Ru<sub>2</sub>LaB<sub>2</sub>, thin (010)-oriented layer, roughly 9 Å in thickness, outermost La sites occupied by Ce by DFT-PBEsol => DOS near E<sub>F</sub> (about ±0.2 eV) 1.342 states/eV per atom, near-E<sub>F</sub> spin polarization 44.57 %, maximum site-projected spin moment 0.465 μ_B
CaZnGe in P63/mmc by HSE12 => DOS near E<sub>F</sub> (about ±0.2 eV) 0.081 states/eV per atom
GaCu<sub>2</sub>Ti in Fm-3m, (110) facet, thickness t = 6.3 Å by DFT-PBEsol => DOS near E<sub>F</sub> (about ±0.2 eV) 0.774 states/eV per atom
L12 AgPd<sub>3</sub>, (111) facet, thickness t = 9.0 Å by vdW-DF-cx => DOS near E<sub>F</sub> (about ±0.2 eV) 1.248 states/eV per atom
Co<sub>4</sub>LaCaP<sub>4</sub> in P4/mmm, (101) facet, thickness t = 7.1 Å by vdW-DF-C09 => DOS near E<sub>F</sub> (about ±0.2 eV) 0.499 states/eV per atom, maximum site-projected spin moment 0.001 μ_B
Al<sub>4</sub>YMg in Immm, (100) facet, thickness t = 6.7 Å by DFT (r2SCAN) (remark: doubtful) => DOS near E<sub>F</sub> (about ±0.2 eV) 0.433 states/eV per atom
VHf2TaC4 in R-3m, (11-20) surface, 4.7 Å film by r2SCAN+SOC => DOS near E<sub>F</sub> (about ±0.2 eV) 0.458 states/eV per atom
RhPd2In6 in P-3m1 by OFR2 => DOS near E<sub>F</sub> (about ±0.2 eV) 0.438 states/eV per atom